First-principles data

formula  case  functional  remark  TS energy relative to separated reactants [eV]  inhibitor-induced shift in transition-state energy (inhibited minus uninhibited surface, each at its best site) [eV]
amorphous HfO2 film surface with an areal OH density of 6.7/nm²  reaction O-H* + MoO2Cl2 → O-MoO2Cl* + HCl at a full inhibitor layer of bis(dimethylamino)dimethylsilane (bound by SiMe2(NMe2)2 + H* → SiC4H12N* + C2H7N; 1.7 per nm²), less one molecule per cell,, 1.19 nm² cell  HSE06-D3(BJ)//r2SCAN+rVV10  not checked against measurements; a lower path may exist; from a constrained structure, not a true saddle; includes a rearrangement of the surface; one patch of a glass that a learned potential made; the top may be a constrained point on the way into the layer  -0.88  0.27